WC gives Tl₂CuSbS₄ (I-42m, No. 121) (remark: doubtful: the cell is unstable against strain in DFT) a stiffness matrix element C11 of 33.50 GPa, a stiffness matrix element C12 of 34.74 GPa, a stiffness matrix element C13 of 33.58 GPa, a stiffness matrix element C33 of 84.36 GPa and a stiffness matrix element C44 of -26.85 GPa.
vdW-DF-cx predicts that Sc₂InAl₂N₅ (C2/m, No. 12) has a mean atomic volume of 10.4 A^3/atom.
vdW-DF3-opt2 predicts that RhCuAl₂ (Fm-3m, No. 225) has a ΔH_f of -0.62 eV/atom.
rev-vdW-DF2 gives 3R-WS2 (R3m) (at 3 GPa) an a of 3.152 angstrom, a lattice constant c of 17.81 angstrom, a D_calc of 8.058 g cm⁻³, a nearest-neighbor distance averaged over all atoms of 2.408 angstrom, a shortest W–X distance (X in the first shell) of 2.408 angstrom and a longest W bond length in the first coordination shell of 2.409 angstrom. Experimentally, WS2 (3R, R3m) at ambient pressure has a = 3.162, c = 18.35 Å and a density of 7.73 g/cm³.